Relaxed structures from a DFT study of an extra Cl atom in amorphous Mo2C

They can include metastable forms, forms that only their symmetry keeps from distorting, and reference structures, such as a clean host or a free molecule. Many lattices were held, and may come from another functional. Learned potentials proposed many of the starting structures, and made any amorphous part.

A cell of the glass with one added Cl atom (36 C, 1 Cl and 72 Mo atoms), relaxed in r2SCAN:
109
Lattice="10.9858 0.2019 0.1606 0.2023 10.9319 -0.0654 0.1575 -0.0646 11.2716" pbc="T T T"
C 1.884 0.194 0.189
Mo 10.9 1.369 0.183
C 6.74 1.752 0.203
Mo 1.239 6.638 0.288
Mo 0.897 9.475 0.326
Mo 6.116 8.93 0.364
Mo 2.839 1.921 0.569
C 9.674 2.988 1.017
Mo 0.521 3.815 0.989
Mo 5.57 6.095 1.003
Mo 9.121 9.957 1.043
Mo 5.528 3.239 1.115
Mo 8.189 4.62 1.067
Mo 8.281 7.365 1.105
C 10.446 7.962 1.133
Mo 3.473 8.079 1.407
Mo 8.322 1.476 1.562
Mo 5.411 0.573 1.667
Mo 3.184 4.755 1.783
C 10.466 0.195 2.006
C 4.786 9.557 2.03
C 1.282 5.568 2.093
Mo 2.906 10.544 2.124
C 7.537 9.142 2.17
C 2.174 2.967 2.26
C 6.563 4.585 2.319
Mo 10.26 6.295 2.494
Mo 0.946 1.344 2.744
C 4.112 6.671 2.767
Mo 0.367 8.888 2.777
Mo 5.944 7.965 2.929
Mo 9.602 3.496 3.148
Mo 3.775 2.222 3.509
Mo 6.634 2.742 3.56
Mo 4.964 4.972 3.612
Mo 2.128 6.834 3.628
Mo 7.484 10.78 3.563
C 5.494 0.932 3.702
C 8.442 1.747 3.692
Mo 1.129 4.132 3.682
Mo 7.659 5.548 3.837
Mo 8.59 8.219 3.839
Mo 10.038 11.069 4.136
C 2.475 0.613 4.198
C 10.595 7.536 4.161
Mo 4.58 10.154 4.293
C 6.898 7.392 4.733
Mo 1.783 9.756 4.734
C 4.795 3.285 4.953
C 3.188 8.37 5.033
C 10.568 3.705 5.083
C 1.577 5.548 5.152
Mo 4.767 7.158 5.163
C 8.633 9.778 5.167
Mo 0.804 1.713 5.267
Mo 10.052 5.834 5.279
Mo 8.728 2.867 5.592
Mo 5.733 1.385 5.785
Mo 3.388 4.766 5.854
C 8.232 5.017 5.862
Mo 6.605 9.262 5.88
Mo 6.332 4.222 6.036
Mo 10.322 8.627 6.002
C 10.115 1.045 6.178
Mo 3.189 0.641 6.348
Mo 1.792 7.21 6.351
Mo 0.682 4.316 6.625
Mo 7.65 6.896 6.699
Mo 8.371 0.175 6.816
Cl 2.468 2.817 6.862
C 5.586 7.776 7.006
Mo 3.75 9.011 7.072
Mo 0.79 10.411 7.092
Mo 5.015 5.97 7.871
Mo 10.064 2.197 7.983
C 6.189 4.212 8.041
Mo 10.398 6.713 7.955
Mo 5.582 10.966 7.955
Mo 6.999 2.192 8.08
Mo 4.494 2.919 8.059
Mo 8.506 4.585 8.06
C 3.151 7.214 8.096
Mo 8.574 8.89 8.232
C 10.746 8.902 8.281
C 10.569 4.325 8.548
Mo 1.976 5.678 8.707
Mo 6.159 8.554 8.81
Mo 2.594 0.541 8.925
C 0.563 0.98 8.887
C 8.571 1.01 8.866
Mo 1.713 8.437 9.007
Mo 1.077 2.961 9.537
Mo 10.29 10.726 9.554
C 3.145 2.442 9.689
Mo 7.571 6.653 9.988
Mo 6.259 4.354 10.052
C 5.718 10.323 10.06
Mo 5.133 1.593 10.217
C 8.309 4.636 10.206
Mo 4.355 6.975 10.207
Mo 10.26 5.412 10.312
Mo 10.208 8.034 10.298
Mo 7.64 10.925 10.295
Mo 8.744 2.561 10.372
C 1.371 4.797 10.534
C 8.202 8.787 10.505
Mo 3.547 4.336 10.557
Mo 3.789 9.933 10.554
C 2.658 8.156 10.844

A cell of the glass with one added Cl atom (36 C, 1 Cl and 72 Mo atoms), relaxed in r2SCAN:
109
Lattice="11.0357 -0.1371 0.2973 -0.1368 11.0292 0.0836 0.2984 0.0854 11.1319" pbc="T T T"
Mo 2.148 8.912 0.2
Mo 4.288 7.2 0.281
Mo 1.898 0.892 0.532
Mo 1.87 5.76 0.463
Mo 8.295 4.005 0.847
C 7.525 7.929 0.844
Mo 9.277 0.797 0.952
Cl 6.142 2.025 1.207
Mo 0.154 2.977 1.552
C 0.169 0.666 1.746
Mo 10.835 6.914 1.799
Mo 3.13 3.391 1.853
C 10.73 4.873 1.895
Mo 6.468 10.831 1.867
C 3.377 1.306 1.983
C 3.351 5.8 1.963
Mo 3.64 10.305 1.983
Mo 5.507 5.249 2.055
Mo 5.782 8.44 2.115
Mo 8.753 9.109 2.144
Mo 7.797 6.448 2.477
Mo 0.643 9.712 2.505
Mo 2.635 7.727 2.626
C 8.407 0.09 2.701
C 7.412 4.306 2.739
Mo 7.766 2.22 3.033
Mo 1.306 5.212 3.024
C 1.546 3.164 3.216
Mo 1.754 1.102 3.345
Mo 5.028 1.622 3.274
C 4.646 3.67 3.373
C 10.153 8.237 3.382
C 4.133 8.775 3.551
Mo 10.021 0.862 3.797
Mo 9.263 4.762 3.905
Mo 3.828 5.496 4.061
Mo 5.871 7.176 4.315
Mo 0.552 7.556 4.32
Mo 7.63 10.059 4.47
Mo 5.052 10.319 4.471
C 9.168 2.729 4.578
C 0.11 5.431 4.645
Mo 6.361 4.261 4.707
C 7.652 6.047 4.688
Mo 0.198 3.248 4.806
Mo 2.261 9.943 4.782
C 3.492 0.784 4.884
Mo 3.156 3.008 4.885
Mo 8.745 7.813 4.987
Mo 7.441 1.576 5.514
Mo 3.534 7.871 5.468
C 9.136 0.179 5.592
Mo 10.743 9.986 5.784
Mo 1.923 5.475 5.875
Mo 4.964 1.634 6.263
C 1.653 3.423 6.31
C 4.733 3.817 6.265
C 6.177 10.798 6.29
C 10.395 7.983 6.36
Mo 8.71 3.579 6.507
Mo 5.864 8.693 6.606
Mo 10.265 5.834 6.694
Mo 1.461 1.327 6.792
Mo 7.404 5.967 6.83
C 1.446 10.273 6.921
Mo 3.729 10.427 7.042
Mo 4.754 5.824 7.051
C 2.828 6.85 7.143
Mo 1.203 8.239 7.078
Mo 8.26 9.915 7.111
C 7.691 7.933 7.224
Mo 9.807 1.306 7.261
Mo 3.176 3.468 7.671
Mo 6.253 3.459 7.75
Mo 0.249 3.968 7.768
Mo 6.513 0.164 8.318
Mo 9.435 7.698 8.347
C 9.452 2.985 8.512
C 5.144 9.517 8.512
Mo 3.677 8.064 8.604
Mo 10.658 10.179 8.639
C 8.717 0.135 8.717
C 2.309 1.776 8.737
Mo 1.949 5.768 8.671
C 6.442 5.375 8.865
Mo 8.628 4.889 9.031
C 10.601 5.858 9.004
Mo 6.405 7.626 8.98
Mo 2.077 10.643 9.111
C 6.335 1.978 9.276
Mo 0.256 1.753 9.535
Mo 4.288 1.599 9.575
Mo 4.403 5.303 9.664
Mo 0.773 7.858 9.748
Mo 8.364 1.903 9.799
C 9.97 8.834 10.094
C 2.846 7.081 10.174
Mo 2.268 3.37 10.323
Mo 6.277 3.633 10.521
Mo 8.213 9.908 10.464
Mo 5.255 9.815 10.612
C 4.237 3.449 10.84
C 3.535 10.906 10.84
Mo 10.891 4.738 10.878
Mo 9.387 6.925 10.909
Mo 6.955 6.099 10.99
C 6.691 8.3 11.068
C 10.048 2.738 11.172
Mo 10.994 10.093 11.459

A cell of the glass after its guest was taken out (36 C and 72 Mo atoms), relaxed in r2SCAN:
108
Lattice="11.0357 -0.1371 0.2973 -0.1368 11.0292 0.0836 0.2984 0.0854 11.1319" pbc="T T T"
Mo 2.145 8.909 0.218
Mo 4.314 7.203 0.314
Mo 1.906 0.893 0.527
Mo 1.889 5.764 0.473
Mo 8.247 3.9 0.876
C 7.527 7.934 0.856
Mo 9.281 0.868 0.968
Mo 0.205 2.988 1.549
Mo 6.601 0.027 1.597
C 0.172 0.671 1.747
Mo 3.192 3.376 1.825
C 10.852 4.898 1.848
Mo 10.826 6.924 1.795
C 3.476 1.335 1.919
Mo 5.497 5.157 2.014
C 3.377 5.812 1.968
Mo 3.659 10.329 1.966
Mo 5.82 8.576 2.107
Mo 8.735 9.164 2.135
Mo 7.787 6.446 2.474
Mo 0.637 9.726 2.505
Mo 2.65 7.735 2.639
C 8.335 0.149 2.667
C 7.418 4.337 2.765
Mo 7.687 2.269 3.009
Mo 1.341 5.211 3.041
C 1.573 3.167 3.201
Mo 1.806 1.119 3.316
Mo 5.09 1.657 3.255
C 4.647 3.661 3.426
C 10.133 8.239 3.365
C 4.135 8.825 3.54
Mo 9.999 0.88 3.769
Mo 9.241 4.77 3.978
Mo 3.836 5.493 4.062
Mo 5.858 7.234 4.289
Mo 0.536 7.558 4.313
Mo 7.604 10.062 4.416
Mo 5.072 10.371 4.45
C 9.131 2.736 4.572
C 0.104 5.428 4.641
Mo 6.348 4.279 4.729
C 7.618 6.067 4.701
C 3.504 0.816 4.84
Mo 0.186 3.238 4.786
Mo 2.282 9.945 4.763
Mo 3.124 3.009 4.901
Mo 8.727 7.813 4.964
Mo 7.428 1.564 5.524
Mo 3.544 7.861 5.458
C 9.13 0.174 5.561
Mo 10.751 9.994 5.758
Mo 1.91 5.475 5.887
Mo 4.925 1.617 6.292
C 1.627 3.422 6.322
C 4.731 3.796 6.3
C 6.152 10.795 6.29
C 10.376 7.998 6.355
Mo 8.702 3.562 6.531
Mo 5.875 8.683 6.596
Mo 10.263 5.84 6.699
Mo 1.447 1.328 6.816
Mo 7.387 5.946 6.846
C 1.445 10.274 6.892
Mo 4.741 5.808 7.047
Mo 3.73 10.402 7.038
C 2.826 6.86 7.141
Mo 1.196 8.241 7.073
Mo 8.267 9.901 7.069
C 7.691 7.914 7.232
Mo 9.79 1.293 7.267
Mo 3.162 3.466 7.688
Mo 6.242 3.429 7.783
Mo 0.232 3.971 7.775
Mo 6.515 0.146 8.295
Mo 9.431 7.693 8.362
C 5.165 9.494 8.509
C 9.465 2.943 8.562
Mo 3.688 8.051 8.61
Mo 10.648 10.17 8.636
C 8.707 0.106 8.703
Mo 1.947 5.783 8.676
C 2.305 1.755 8.755
C 6.452 5.305 8.934
C 10.592 5.86 9.011
Mo 6.411 7.59 8.979
Mo 8.624 4.859 9.055
Mo 2.065 10.624 9.102
C 6.338 1.93 9.332
Mo 0.246 1.763 9.536
Mo 4.305 1.56 9.595
Mo 4.409 5.283 9.684
Mo 8.332 1.845 9.849
Mo 0.783 7.86 9.767
C 9.976 8.824 10.106
C 2.875 7.082 10.189
Mo 2.273 3.377 10.31
Mo 8.204 9.877 10.453
Mo 6.274 3.548 10.605
Mo 5.256 9.823 10.604
C 4.249 3.382 10.833
C 3.517 10.874 10.831
Mo 10.907 4.726 10.873
Mo 9.38 6.907 10.902
Mo 6.947 6.069 11.02
C 6.685 8.286 11.076
C 10.062 2.773 11.169
Mo 10.979 10.116 11.455

A cell of the glass after its guest was taken out (36 C and 72 Mo atoms), relaxed in r2SCAN:
108
Lattice="11.0357 -0.1371 0.2973 -0.1368 11.0292 0.0836 0.2984 0.0854 11.1319" pbc="T T T"
Mo 2.21 8.8 0.221
Mo 1.908 5.653 0.449
Mo 4.423 7.058 0.425
Mo 2.002 0.902 0.489
Mo 8.195 3.979 0.802
Mo 9.379 0.895 0.958
C 7.543 8.146 0.989
Mo 6.62 0.274 1.372
Mo 0.216 3.007 1.469
C 0.241 0.664 1.716
C 10.858 4.899 1.777
Mo 10.77 6.917 1.77
C 3.5 1.357 1.884
Mo 3.115 3.375 1.914
Mo 5.48 4.77 1.94
C 3.449 5.769 1.962
Mo 3.677 10.329 1.966
Mo 5.795 8.734 2.089
Mo 8.764 9.258 2.203
Mo 7.633 6.498 2.405
Mo 0.67 9.697 2.489
C 8.316 0.225 2.615
C 7.465 4.389 2.724
Mo 2.719 7.72 2.667
Mo 7.667 2.313 2.936
Mo 1.331 5.221 3.029
Mo 5.123 1.748 3.176
C 1.52 3.164 3.236
Mo 1.794 1.1 3.295
C 10.152 8.217 3.321
C 4.593 3.674 3.585
C 4.134 8.901 3.594
Mo 10.001 0.914 3.712
Mo 9.233 4.901 3.889
Mo 3.823 5.51 4.077
Mo 5.782 7.364 4.308
Mo 0.542 7.576 4.303
Mo 7.604 10.213 4.433
C 9.168 2.813 4.46
Mo 5.038 10.481 4.51
C 0.123 5.457 4.636
C 7.597 6.201 4.574
Mo 6.383 4.368 4.654
C 3.555 0.885 4.833
Mo 0.158 3.294 4.817
Mo 2.284 10.01 4.787
Mo 3.047 2.968 4.935
Mo 8.734 7.918 4.956
Mo 7.474 1.673 5.511
Mo 3.514 7.876 5.478
C 9.19 0.326 5.606
Mo 10.745 10.079 5.779
Mo 1.884 5.452 5.93
Mo 5.011 1.631 6.33
C 10.401 8.048 6.319
C 6.237 10.842 6.261
C 1.59 3.401 6.379
Mo 8.672 3.67 6.389
C 4.876 3.742 6.478
Mo 5.905 8.73 6.587
Mo 10.265 5.909 6.663
Mo 7.428 6.047 6.704
Mo 1.347 1.35 6.917
C 1.442 10.29 6.906
Mo 4.768 5.778 6.98
Mo 1.203 8.249 7.09
Mo 8.268 10.001 7.07
Mo 3.744 10.393 7.094
C 2.84 6.859 7.16
C 7.763 8.008 7.165
Mo 9.713 1.41 7.416
Mo 3.202 3.405 7.737
Mo 11.127 3.799 8.064
Mo 6.323 3.469 8.181
Mo 6.538 0.181 8.331
C 8.654 3.076 8.37
Mo 9.453 7.742 8.374
C 5.229 9.476 8.536
C 6.403 5.557 8.596
Mo 3.696 8.072 8.633
Mo 1.977 5.743 8.678
Mo 10.633 10.183 8.688
C 8.761 0.158 8.809
C 2.292 1.683 8.801
C 10.668 5.865 8.901
Mo 8.617 5.045 8.971
Mo 6.537 7.656 8.986
Mo 2.05 10.535 9.126
Mo 4.364 1.25 9.322
Mo 0.327 1.841 9.625
C 4.58 3.256 9.613
Mo 4.44 5.313 9.628
Mo 0.738 7.757 9.812
Mo 8.176 1.868 9.983
C 2.949 7.011 10.204
C 10.003 8.782 10.171
Mo 2.494 3.315 10.375
C 6.274 0.851 10.491
Mo 8.27 9.883 10.46
Mo 5.341 9.799 10.634
Mo 10.913 4.712 10.758
Mo 6.812 5.595 10.789
C 3.503 10.723 10.836
Mo 9.082 6.977 10.988
C 10.004 2.822 11.11
Mo 5.919 2.912 11.224
C 6.756 8.012 11.162
Mo 11.031 10.108 11.461

A cell of the glass after its guest was taken out (36 C and 72 Mo atoms), relaxed in r2SCAN:
108
Lattice="11.0357 -0.1371 0.2973 -0.1368 11.0292 0.0836 0.2984 0.0854 11.1319" pbc="T T T"
Mo 2.119 8.862 0.279
Mo 4.319 7.181 0.441
Mo 1.903 0.903 0.514
Mo 1.958 5.635 0.508
Mo 8.253 4.005 0.838
C 7.498 7.98 0.929
Mo 9.266 0.93 1.012
Mo 6.516 0.304 1.644
C 5.484 2.634 1.591
Mo 0.168 3.02 1.623
C 0.146 0.652 1.74
Mo 10.834 6.933 1.803
Mo 3.181 3.271 1.865
C 10.994 4.936 1.864
C 3.322 1.239 2.039
C 3.485 5.646 2.047
Mo 3.581 10.281 2.007
Mo 5.535 4.836 2.068
Mo 5.861 8.774 2.123
Mo 8.73 9.236 2.167
Mo 7.77 6.506 2.473
Mo 0.616 9.683 2.508
C 8.251 0.232 2.684
Mo 2.745 7.628 2.732
C 7.527 4.439 2.79
Mo 7.626 2.389 3.066
Mo 1.509 5.179 3.112
C 1.561 3.13 3.232
C 10.076 8.173 3.349
Mo 1.687 1.073 3.359
Mo 4.979 1.732 3.354
C 4.143 8.844 3.577
Mo 9.928 0.913 3.777
Mo 9.245 4.859 4.072
Mo 4.053 5.301 4.181
Mo 5.818 7.327 4.284
Mo 0.51 7.548 4.314
Mo 7.562 10.106 4.433
Mo 5.017 10.425 4.492
C 9.116 2.803 4.609
C 0.154 5.432 4.654
C 7.586 6.178 4.678
Mo 0.154 3.276 4.804
Mo 6.442 4.356 4.843
Mo 2.276 9.928 4.762
Mo 3.031 3.013 4.904
C 3.397 0.833 4.977
Mo 8.713 7.875 4.997
Mo 7.412 1.62 5.54
Mo 3.535 7.839 5.473
C 9.127 0.213 5.582
Mo 10.747 10.021 5.786
Mo 1.919 5.488 5.924
C 4.646 3.966 6.099
Mo 4.922 1.681 6.292
C 1.612 3.434 6.348
C 6.091 10.844 6.314
C 10.404 8.001 6.355
Mo 8.69 3.575 6.607
Mo 5.857 8.695 6.616
Mo 10.291 5.836 6.725
Mo 1.488 1.324 6.803
Mo 7.453 5.978 6.827
C 1.432 10.266 6.92
Mo 3.722 10.437 7.041
Mo 4.787 5.895 7.076
Mo 1.204 8.24 7.096
Mo 8.248 9.932 7.076
C 2.828 6.88 7.18
C 7.724 7.948 7.209
Mo 9.785 1.304 7.299
Mo 3.229 3.471 7.72
Mo 0.247 3.979 7.798
Mo 6.112 3.479 7.851
Mo 6.503 0.126 8.307
Mo 9.455 7.727 8.368
C 9.481 2.953 8.628
C 5.151 9.49 8.561
C 8.697 0.119 8.732
C 2.214 1.746 8.734
Mo 1.942 5.795 8.716
Mo 3.666 8.078 8.67
Mo 10.62 10.174 8.653
C 6.478 5.49 8.772
Mo 6.501 7.69 8.994
Mo 8.587 4.886 9.093
C 10.544 5.885 9.058
Mo 2.019 10.586 9.144
C 6.355 1.894 9.338
Mo 4.277 1.381 9.357
Mo 4.483 5.391 9.649
C 4.293 3.381 9.735
Mo 11.237 1.676 9.831
Mo 0.767 7.807 9.832
Mo 8.311 1.856 9.882
C 9.975 8.82 10.139
C 2.918 7.046 10.267
Mo 2.305 3.321 10.351
Mo 8.204 9.886 10.482
Mo 5.216 9.797 10.654
Mo 6.145 3.258 10.873
Mo 10.925 4.747 10.882
Mo 9.307 6.941 10.94
C 3.487 10.835 10.873
Mo 6.83 5.942 10.963
C 6.667 8.243 11.144
C 10.074 2.821 11.231
Mo 10.957 10.153 11.465

A cell of the glass with one added Cl atom (36 C, 1 Cl and 72 Mo atoms), relaxed in r2SCAN:
109
Lattice="11.0357 -0.1371 0.2973 -0.1368 11.0292 0.0836 0.2984 0.0854 11.1319" pbc="T T T"
Mo 4.377 1.635 0.341
Mo 2.168 8.883 0.295
Mo 1.666 0.957 0.488
Cl 8.388 3.379 0.497
Mo 1.874 5.712 0.529
Mo 4.335 7.148 0.48
Mo 9.494 1.081 0.899
C 7.563 8.142 0.856
Mo 6.657 0.289 1.337
C 5.505 3.015 1.482
C 0.077 0.437 1.823
Mo 10.809 7.011 1.849
Mo 0.177 3.15 1.946
Mo 8.803 9.505 1.943
C 3.238 1.31 2.042
Mo 3.174 3.487 1.976
Mo 3.545 10.323 2.04
C 10.827 4.974 2.057
C 3.514 5.719 2.075
Mo 5.849 8.767 2.069
Mo 5.64 4.94 2.158
C 8.247 0.492 2.556
Mo 0.523 9.597 2.625
Mo 7.974 6.938 2.684
Mo 2.719 7.666 2.725
C 7.577 4.806 2.807
Mo 7.554 2.708 2.914
Mo 5.051 1.813 3.236
Mo 1.518 5.322 3.162
Mo 1.659 1.071 3.372
C 1.647 3.191 3.367
C 9.708 8.164 3.419
C 4.183 8.881 3.56
Mo 9.891 1.011 3.722
Mo 9.314 4.93 4.088
Mo 4.082 5.348 4.202
Mo 7.705 9.983 4.239
Mo 5.886 7.376 4.319
Mo 0.376 7.561 4.329
Mo 5.159 10.515 4.375
C 9.096 2.893 4.556
C 0.198 5.433 4.738
Mo 2.369 9.926 4.693
C 7.589 6.116 4.816
C 3.522 0.842 4.892
Mo 3.121 2.995 4.905
Mo 0.191 3.277 4.896
Mo 6.475 4.354 4.921
Mo 7.434 1.593 5.373
Mo 8.706 7.745 5.356
Mo 3.573 7.824 5.424
C 9.122 0.173 5.461
Mo 10.803 10.071 5.726
Mo 1.975 5.475 5.94
C 4.711 3.942 6.143
Mo 5.016 1.702 6.249
C 6.114 10.828 6.217
C 1.708 3.441 6.38
C 10.493 8.034 6.451
Mo 8.73 3.547 6.627
Mo 5.909 8.705 6.582
Mo 1.467 1.337 6.755
Mo 10.336 5.755 6.814
C 1.498 10.303 6.835
Mo 3.776 10.395 6.928
Mo 4.788 5.877 7.036
Mo 7.461 5.933 7.034
Mo 8.225 9.965 6.991
Mo 1.301 8.294 7.067
Mo 9.783 1.31 7.179
C 2.875 6.884 7.172
C 7.678 7.965 7.354
Mo 3.311 3.457 7.743
Mo 0.297 3.94 7.838
Mo 6.149 3.491 7.882
Mo 6.52 0.165 8.251
Mo 9.485 7.653 8.292
C 5.165 9.514 8.51
Mo 10.618 10.139 8.545
C 8.727 0.117 8.614
C 2.181 1.769 8.69
C 9.569 2.897 8.7
Mo 1.932 5.828 8.722
Mo 3.697 8.078 8.662
Mo 4.261 1.284 9.027
Mo 8.663 4.84 9.112
C 6.565 5.445 9.065
Mo 6.409 7.619 9.05
Mo 2.047 10.601 9.059
C 10.606 5.877 9.207
Mo 11.194 1.491 9.635
C 4.543 3.267 9.746
Mo 4.461 5.387 9.673
Mo 8.209 1.77 9.769
Mo 0.82 7.863 9.771
C 9.938 8.831 10.024
Mo 2.332 3.33 10.267
C 2.923 7.071 10.28
C 6.349 0.757 10.399
Mo 8.171 9.925 10.373
Mo 6.424 3.732 10.612
Mo 5.176 9.903 10.6
C 3.332 10.929 10.827
Mo 11.052 4.698 11.014
Mo 9.45 7.084 11.011
C 0.388 2.688 11.099
C 6.639 8.37 11.103
Mo 7.018 6.203 11.228
Mo 10.984 10.063 11.395
